{"compound": "thermal ALD of rhodium on Rh(211) with [RhCl(PF3)2]2 as the precursor and HCOOH as the co-reactant", "system": "doses: 10 Pa for 2 s then 100 Pa for 10 s, with 5 s purges", "method": "a mean-field microkinetic model on RPBE//rev-vdW-DF2 (worse than guessing on published processes)", "remark": "this model missed its lab check; every site acts as a step edge in the model; no growth of Rh; that may be false, as this functional puts deposition too far uphill", "net growth per cycle of rhodium at a deposition temperature of 100 °C [atoms/nm²]": 0.00, "net growth per cycle of rhodium at a deposition temperature of 200 °C [atoms/nm²]": 0.014}
{"compound": "RhSi growth on the Si-terminated (011) surface of MnP-type RhSi (lattice parameters b < a < c) by thermal ALD with (C5H5)Rh(C2H4)2 first and SiH3CH3 second", "system": "doses: 10 Pa for 2 s then 100 Pa for 10 s, with 5 s purges", "method": "a mean-field microkinetic model on RPBE//rev-vdW-DF2 (worse than guessing on published processes)", "remark": "this model missed its lab check; the model has no sink for the precursor's carbon, so any that stays limits growth; no growth of RhSi; that may be false, as this functional puts deposition too far uphill", "net growth per cycle of rhodium at a deposition temperature of 300 °C [atoms/nm²]": 0.00, "net growth per cycle of silicon at a deposition temperature of 300 °C [atoms/nm²]": 0.00, "net growth per cycle of rhodium at a deposition temperature of 400 °C [atoms/nm²]": 0.00, "net growth per cycle of silicon at a deposition temperature of 400 °C [atoms/nm²]": 0.00}